Computed values

Formula	Space group	Method	Thermal expansion coefficient along the c axis at room temperature from a machine-learned potential [ppm/K]
orthorhombic B4FeNa	#55	a learned potential, quasi-harmonic to first order, on a structure that the potential relaxed and DFT didn't	8.7